Computed values

At the DFT-PBEsol level, Pd substituting for Co in TaCoAl5 in P4/mmm (1 in 4) shows an energy of substitution of -0.05 eV.